| formula | space group | theory | remark | E_mix (ref. Li2SiSe2S and Li2SiTeSe2, both Cmc21) [meV/atom] |
|---|---|---|---|---|
| Li4Si2TeSe4S | Cm, monoclinic | PBE0-1/3 | doubtful: it includes the strain energy of another functional's geometry | 11.56 |